Calculated properties

Q: What does HSE06+BSE give for trigonal Na₂SrSe₂ (P3̄m1) ((112̄0)-plane biaxial strain: -2%)?
A: The refractive index at 589 nm with excitons is 2.467.